DFT results

cubic InSb7 in Im-3m, no. 229; r2SCAN meta-GGA; volume 27.0 Å³/atom